First-principles data

HfRu3Ga2 [P-3m1]; DFT-r2SCAN; real dielectric function ε1(633 nm) 8.3; imaginary part of the dielectric function at 633 nm 18
Hf4WZn3 [P4/mmm]; DFT-r2SCAN; real dielectric function ε1(633 nm) 5.6; imaginary part of the dielectric function at 633 nm 21
PdIn [C2/m]; DFT-r2SCAN; real dielectric function ε1(633 nm) -7.3; imaginary part of the dielectric function at 633 nm 11
ordered SrMg2Sn1.5Ge0.5 [P-4m2]; DFT-r2SCAN; real dielectric function ε1(633 nm) 13; imaginary part of the dielectric function at 633 nm 12